Calculated properties

[ωB97X-D3(BJ)] gaseous CoHF2, name: difluorohydridocobalt: Co–H separation = 1.448 angstrom, cobalt–fluorine distance (centre to ligand) = 1.715 angstrom, F–Co–F valence angle = 170 degrees, θ_min(F–Co–H) = 92 degrees, maximum bond angle θ(F-Co-H) = 98 degrees
[r²SCAN+rVV10] clean (111) surface of copper, reaction Ru(tmm)(CO)3 → Ru(tmm)(CO)2* + CO* (Ru(tmm)(CO)3 = tricarbonyl(trimethylenemethane)ruthenium) at a full inhibitor layer of methanethiol (bound by MeSH → CH3S* + ½ H2; 6.1 per nm²), less one molecule per cell,, 1.48 nm² periodic slab model (remark: a spectator ligand has slipped on or left its metal; an unconfirmed saddle; the inhibitors move aside, over an unknown barrier): d(Ru–C) of the reacting pair at the TS = 2.41 angstrom, d(C–Cu) of the reacting pair at the TS = 1.95 angstrom
[harmonic transition-state theory on r²SCAN+rVV10//rev-vdW-DF2] the reaction CH3CH(CH3)OH* → CH3C(CH3)OH* + H* on Ir(111) precovered with 11.6 F per nm², 1.03 nm² cell (remark: the same calculation in rev-vdW-DF2 missed its lab check on clean surfaces' barriers; the barrier may be too low, as DFT didn't follow the whole path; may be too fast, as any rise to the separated fragments isn't counted): log10 of the forward rate constant in s⁻¹ at 200 °C = 8.2, log10 of the forward rate constant in s⁻¹ at 300 °C = 9.1, log10 of the forward rate constant in s⁻¹ at 400 °C = 9.7
[ωB97M-V//ωB97X-D3(BJ)] gas-phase bond cleavage in ReO₂F⁻ yielding ReO₂ + F⁻ (remark: not checked against measurements): energy of dissociation at 0 K = 4.97 eV